Simulation summary

Calculations on one O atom on free-standing monolayer h-BN with a single B vacancy whose 3 rim atoms are replaced by O (where it lands) with HSE06-D3(BJ) on r2SCAN+rVV10 geometries yield a calculated band gap at Γ for a periodic sheet of 71 atoms of 5.20 eV.
With HSE06-D3(BJ) on r2SCAN+rVV10 geometries, we obtain for a single CH$_{4}$ molecule on unsupported monolayer h-BN with a naphthalene-shaped ten-atom nanopore whose 8 edge atoms are singly H-passivated (the relaxed defect's two sides differ, and one is called the upper, in its physisorption well on the upper side on the way in) a calculated band gap at Γ for a periodic sheet of 94 atoms of 5.63 eV.
Calculations on one Ne atom on defective freestanding ML 1H-WSe$_{2}$ (single Se vacancy in the top plane) (at the penetration transition state) with HSE06-D3(BJ) on r2SCAN+rVV10 geometries (remark: bonds of the sheet break open; new bonds form within the sheet) yield a calculated band gap at Γ for a periodic sheet of 80 atoms of 0.67 eV.
Calculations on one HF molecule on free-standing monolayer 1H-MoS2 with a vacancy of one Mo and three of its S neighbours (cut from the upper face) (split apart and chemisorbed) with r2SCAN+rVV10 (remark: the defect has reconstructed, with an atom moved to another site; one such state, which may not be the lowest) yield a calculated band gap at Γ for a periodic sheet of 77 atoms of 0.44 eV.